Q: What does PBEsol give for a (001) slab of Zn3Ir2Ca3 in No. 63 (slab thickness = 7.4 Å)?
A: The density of states within about 0.2 eV of the Fermi energy is 0.192 states/eV per atom.